AlRhO3 [P6_3/mmc, No. 194] was studied in DFT-r2SCAN, where its magnetic moment equals 0.0 μB per atom. Within DFT-r2SCAN, Sc11Ge10 [I4/mmm, No. 139] is found to have a magnetic moment of 0.0 μB per atom. Nb13Pd3 [R-3m, No. 166] was studied in DFT-r2SCAN, where its magnetic moment equals 0.0 μB per atom. Within DFT-r2SCAN, Ta7W5 [P4/mmm, No. 123] is found to have a magnetic moment of 0.0 μB per atom. Ta5W4 [I4/mmm, No. 139] was studied in DFT-r2SCAN, where its magnetic moment equals 0.0 μB per atom. MgIn2O4 [P4122] was studied in DFT-r2SCAN, where its magnetic moment equals 0.0 μB per atom. CaTiGeO5 [C2/c, No. 15] was studied in DFT-r2SCAN, where its magnetic moment equals 0.0 μB per atom. Within DFT-r2SCAN, TiPt4Zn3 [Pmma, No. 51] is found to have a magnetic moment of 0.0 μB per atom. Within r2SCAN+rVV10, LiSnF3 [P21/c] is found to have a magnetic moment of 0.0 μB per atom. Within DFT-HSE06, AgMg2InSe4 [Cm, No. 8] is found to have a magnetic moment of 0.0 μB per atom. Within vdW-DF3-opt2, Td-tungsten ditelluride is found to have a magnetic moment of 0.0 μB per atom. Within DFT-HSE06, CuAl3As2Se2 [P-4m2] is found to have a magnetic moment of 0.0 μB per atom. Within DFT-r2SCAN, Sc2AsTe [P63/mmc] is found to have a magnetic moment of 0.0 μB per atom. TiNb3O6 [R-3, No. 148] was studied in DFT-HSE06, where its magnetic moment equals 0.0 μB per atom. Within DFT-r2SCAN, Dy3CS2 [C2/m, No. 12] (remark: 4f moments left out) is found to have a magnetic moment of 0.0 μB per atom. AgPd3S4 [P4_2/m, No. 84] was studied in r2SCAN+rVV10, where its magnetic moment equals 0.0 μB per atom. Within DFT-PBEsol, LaRu2Si2 [I4/mmm, No. 139] is found to have a magnetic moment of 0.0 μB per atom. WOI2Br [C2/m, No. 12] was studied in DFT-HSE06 (remark: the magnetic order is undecided), where its magnetic moment equals 0.0 μB per atom. Within DFT-r2SCAN, ZnGa2GeN4 [I-42m, No. 121] is found to have a magnetic moment of 0.0 μB per atom. SrNdAlO4 [I4mm, No. 107] was studied in DFT-r2SCAN (remark: 4f moments left out), where its magnetic moment equals 0.0 μB per atom. Within DFT-r2SCAN, MnFeCo2 [Fm-3m, No. 225] is found to have a magnetic moment of 2.3 μB per atom. Within HSEsol, Zn2TeS [I-42d] is found to have a magnetic moment of 0.0 μB per atom. LuPt5 [Cmmm, No. 65] was studied in DFT-r2SCAN, where its magnetic moment equals 0.0 μB per atom. Within r2SCAN+rVV10, Au3AsSe4 [Pmn2_1, No. 31] is found to have a magnetic moment of 0.0 μB per atom.